DFT results

C<sub>14</sub>H<sub>9</sub>F<sub>5</sub>N<sub>2</sub>O<sub>2</sub> (P2<sub>1</sub>, no. 4) by r2SCAN+rVV10 -> volume 10 Å³ per atom